Formula & Space group & System & Method & Result \\
\hline
Ba5Bi2P & P-1 & Se substituting for P, 1 in 4 & r2SCAN+rVV10+SOC & N(E) within ~0.4 eV of E$_F$ 0.613 states/eV per atom \\
MoPt$_3$Ni$_3$ & No. 176 & (0001) slab, 4.3 Å film & r2SCAN & surface energy γ 1.90 J/m2 \\